{"compound": "NiTa2O6", "space_group": "P42/mnm", "system": "on the r2SCAN+U structure", "method": "G0W0@HSE06", "calculated band gap [eV]": 4.84}
{"compound": "L12 TaRh3", "space_group": "Pm-3m", "method": "r2SCAN0", "energy of formation [eV per atom]": -0.88}